YbNiAl [P-62m] was studied in r²SCAN, where its phonon energy at 50% accumulation of the 77 K electrical resistivity equals 12 meV.